First-principles data

1. calcite-type FeBO3, neutral O vacancy, 40-atom host supercell: r2SCAN+rVV10 total spin moment per cell 0.010 Bohr magnetons, highest spin magnetic moment among all atomic sites 3.902 Bohr magnetons
2. HgZn4Se2Te3 [R3m], (11-20) surface, 4.2 Å film: DFT (PBEsol) surface energy 0.21 J/m^2
3. Ag1 Cu1 La2 [Pmc21], (110)-oriented surface, 7.3 Å slab: WC work function 3.22 eV
4. Hf3 N4 Ti1 [Cmmm], Zr incorporated on the Hf sublattice (site 2 of 2), dopant: Zr, 16.7%: N12 mean density of states in a window of roughly ±0.4 eV centred on E_F 0.369 states/eV per atom